Calculated properties

Task: estimate the HSE06 result for AgCu in P-6m2, no. 187 (with the lattice vectors of PtAg).
Answer: calculated VBM–CBM gap 0.00 eV

Q: What does PET-OMat-S (machine-learned potential) give for Ag₂S₂Sr in I4₁/amd, no. 141 (uniaxial strain ε = -2% along [110])?
A: The lowest optical phonon frequency at Γ (imaginary shown as negative) is 23.50 cm⁻¹.